We ran PBE0-D3(BJ)/SMD//B3LYP-D4 on the aqueous cleavage of the Si-C bond of Si(OH)3-CH2SiH3 (a cluster model of SiC or SiCO) by HF with H3O⁺ (+3 explicit H2O, [preassociated etchant] = 1 M, direct path, no adduct, not the lowest found) (remark: this method missed its lab check) and found that its free energy of activation ΔG_act (25 °C, max. rise from reactants or any prior minimum) is 145.1 kJ/mol.